Task: estimate the transition-state theory on optB88-vdW//r2SCAN+rVV10 (no better than guessing on published processes) result for the initial uptake of MoO2Cl2 with no inhibitor on clean Mo(110) vs. amorphous InGaZnO4 with 6.9 OH/nm² (p_precursor = 10 Pa) (remark: r2SCAN+rVV10 missed its lab check on sticking probabilities; first steps on ideal surfaces, not a film's selectivity; one patch of a glass that a learned potential made; the limits are for a further step that takes 1 s or no time; the slab has a lower form; this approach missed its lab check on selectivity; uptake on InGaZnO4 may be too high; uptake on Mo(110) may be too high).
Answer: lower limit of log10 of the uptake rate on Mo(110) over that on InGaZnO4 (400 °C) 0.0, lower limit of log10 of the uptake rate on Mo(110) over that on InGaZnO4 (550 °C) 0.0, upper limit of log10 of the uptake rate on Mo(110) over that on InGaZnO4 (400 °C) 1.5 and upper limit of log10 of the uptake rate on Mo(110) over that on InGaZnO4 (550 °C) 4.3